formula, symmetry, system, theory, result
BeCN2, I-42d, "(110) surface, 13.6 Å film", GGA-PBEsol, calculated lowest direct band-gap energy E_dir 4.127 eV
LaHfSbO6, No. 149, "(11-20) face, 8.1 Å film", HSEsol, calculated lowest direct band-gap energy E_dir 4.176 eV
Li2TiN2, No. 164, "(11-20) face, 4.6 Å film", HSE, calculated lowest direct band-gap energy E_dir 2.056 eV
CaHgBr2, No. 166, -, HISS, calculated lowest direct band-gap energy E_dir 4.275 eV; hole effective mass mh* harmonically averaged over directions 1.243 m_e
K2NaNbSe4, No. 121, "(0 0 1) face, 10.9 Å film", HISS, calculated lowest direct band-gap energy E_dir 2.574 eV
Hg2ZnSTe2, No. 119, "(1 0 0) face, 6.5 Å film", r²SCAN, calculated lowest direct band-gap energy E_dir 0.978 eV
In3GaPAs3, Cm, "(010) surface, 10.5 Å film", HSE, calculated lowest direct band-gap energy E_dir 1.487 eV
SrCa2Te3, No. 71, "(0 1 0) face, 6.4 Å film", r²SCAN, calculated lowest direct band-gap energy E_dir 2.452 eV